- monoclinic HfO2 (space group No. 14), Ru replacing Hf, spin-polarized, total moment 2 μB at charge state +2 and 3 μB at charge state +1: r2SCAN + one-dimensional multiphonon theory with HSE06 coupling (remark: a lower electronic state was found; the host also self-traps holes; from an extrapolated curve; such values missed their lab check badly, and real capture can be far faster) direct multiphonon capture cross-section at 300 K (hole capture at charge +1) 1.5e-22 cm²
- wurtzite GaN (space group P63mc), Ge on N's site, net spin 1 μB at charge 0 and 0 μB at charge -1: r2SCAN + one-dimensional multiphonon theory with HSE06 coupling (remark: other routes probably dominate; such values missed their lab check badly, and real capture can be far faster) direct multiphonon capture cross-section at 300 K (electron capture at charge 0) 2.4e-20 cm²
- 4H-SiC, S replacing Si, Si_k site, net magnetic moment 0 μB when the charge is +2 and 1 μB when it is +1: DD-r2SCAN + one-dimensional multiphonon theory with HSE06 coupling (remark: the same atoms are lower as another defect; the carrier changes its orbital on the way; such values missed their lab check badly, and real capture can be far faster) direct multiphonon capture cross-section at 300 K (hole capture at charge +1) 1.7e-20 cm²
- Si, substitutional Mg, spin-polarized, total moment 1 μB at charge state -1 and 0 μB at charge state -2: r2SCAN + one-dimensional multiphonon theory with HSE06 coupling (remark: the carrier changes its orbital on the way; from an extrapolated curve; other routes probably dominate; such values missed their lab check badly, and real capture can be far faster) direct multiphonon capture cross-section at 300 K (hole capture at charge -2) 3.1e-23 cm²
- β-Si3N4 (space group P63/m), B on Si's site next to interstitial H, net spin 0 μB at charge 0 and 1 μB at charge -1, in a metastable form at charge -1: HSE06 + one-dimensional multiphonon theory (remark: it has rearranged away from the named sites; one charge is never the lowest (negative U); one vibration describes it poorly; from an extrapolated curve; such values missed their lab check badly, and real capture can be far faster) direct multiphonon capture cross-section at 300 K (electron capture at charge 0) 1.6e-18 cm², direct multiphonon capture cross-section at 150 K (electron capture at charge 0) 2.4e-20 cm², direct multiphonon capture cross-section at 450 K (electron capture at charge 0) 2e-17 cm², direct multiphonon capture coefficient at 300 K (electron capture at charge 0) 2.3e-11 cm³/s, activation energy of the capture cross-section near 300 K (electron capture at charge 0) 0.19 eV
- monoclinic ZnGaInO4 (space group No. 10), O vacancy defect adjacent to an O vacancy defect, cation-ordered structure, O site coordinated by 1 Ga + 3 In (mean distance 2.15 Å) and O site coordinated by 1 Ga + 3 In (mean distance 2.15 Å), total magnetic moment 1 μB for q = +3 and 0 μB for q = +2: HSE06 + one-dimensional multiphonon theory (remark: one charge is never the lowest (negative U); near or past the s-wave limit, so it only shows fast capture; such values missed their lab check badly, and real capture can be far faster) direct multiphonon capture cross-section at 300 K (electron capture at charge +3) 1.5e-13 cm², direct multiphonon capture cross-section at 150 K (electron capture at charge +3) 1.1e-13 cm², direct multiphonon capture cross-section at 450 K (electron capture at charge +3) 2.3e-13 cm², direct multiphonon capture coefficient at 300 K (electron capture at charge +3) 3.5e-06 cm³/s, activation energy of the capture cross-section near 300 K (electron capture at charge +3) 0.02 eV